Ta2In2CS2(0 0 1) surface (R-3m, #166) was studied in r²SCAN+rVV10, where its surface energy equals 0.44 J/m².

Within r²SCAN+rVV10, the (121) surface of Cs2RbInBiAs (Ima2) is found to have a surface energy of 0.30 J/m².

Within r²SCAN+rVV10, CaPb4Te5(1 0 0) surface (I4/m, #87) is found to have a surface energy of 0.44 J/m².

The (22-1) surface of Cs3TaSb8 (C2) was studied in r²SCAN+rVV10, where its surface energy equals 0.25 J/m².

The (110) surface of ScHfAu4 (P4/mmm) was studied in r2SCAN, where its surface energy equals 1.29 J/m².

Ni2GaO4(1 1 0) surface (Imma, #74) was studied in r2SCAN, where its surface energy equals 1.46 J/m².

Within r²SCAN+rVV10, ordered In0.5Al0.5P(1 1 3) surface (P-4m2, #115) is found to have a surface energy of 1.15 J/m².

The (0001) surface of Tl3TaS2 (R3m) was studied in r²SCAN+rVV10, where its surface energy equals 0.37 J/m².

The (111) surface of LiZn2Ge (Fm-3m) was studied in r2SCAN (remark: perhaps lowered by a distortion), where its surface energy equals 0.08 J/m².

ordered PtTe0.5Se0.5(0001) surface (R3m, #160) was studied in r2SCAN, where its surface energy equals 0.14 J/m².

Within r2SCAN, PbGe3O8(3 3 2) surface (Cmmm, #65) is found to have a surface energy of 0.91 J/m².

V2Ir2Ge9(1 0 1) surface (Imm2, #44) was studied in r2SCAN (remark: may be polar), where its surface energy equals 1.36 J/m².